Calculated properties

[PBEsol] tetragonal NaTaN2(110) in I-42d, slab thickness = 11.3 Å: γ_surf = 1.95 J m-2